DFT results

[DFT-PBE] WNbS4, two-dimensional crystal: E_vac − EF = 5.9 eV